Simulation summary

Crystal	Space group	Functional	Result
thallium bismuth gold bromide (Tl₂BiAuBr₆)	P1	HSE06	calculated electronic band gap 3.1 eV
petedunnite (CaZnSi2O6)	C2/c	r2SCAN	modulus of the zinc nuclear quadrupole coupling e²Qq/h 3.88 MHz; position of the highest-frequency peak in the zinc NQR spectrum 1.06 MHz; EFG tensor eigenvalue V_zz for Si -4.47 ×10²¹ V/m²; EFG asymmetry parameter η at the Si site 0.51